Q: What does DFT (r2SCAN) give for monoclinic LiNb13O33 [C2/m]?
A: The electron mass (along b) is 0.46 m_e, the electron mass (along c) is 1.3 m_e and the electron mass (normal to the bc plane) is 47 m_e.

Q: What does r2SCAN+rVV10 give for rhombohedral Zr2AsTe2 [R-3m]?
A: The reflectance (450 nm) is 39 %, the reflectance (550 nm) is 37 %, the reflectance (633 nm) is 39 % and the reflectance (650 nm) is 39 %.

Task: estimate the DFT (r2SCAN) result for cubic BaMg5 [F-43m].
Answer: plasma frequency 4.65 eV, rms Fermi velocity 6.34 ×10⁵ m/s and resistivity times mean free path 15.4 ×10⁻¹⁶ Ω m²

Q: What does hybrid DFT (HSE06) give for orthorhombic Sc2ZrF11 [Ibam]?
A: The calculated band gap is 2.77 eV.